{"formula": "monoclinic InGa2AlS6", "sg": "#15", "xc": "hybrid DFT (HSE06)", "lattice parameter along the a axis [Å]": 11.95, "unit-cell edge length b [Å]": 10.95, "c lattice constant [Å]": 6.367, "mass per unit volume [g/cm^3]": 3.860, "nearest-neighbor distance averaged over all atoms [Å]": 2.318, "β angle of the conventional unit cell [deg]": 102.1}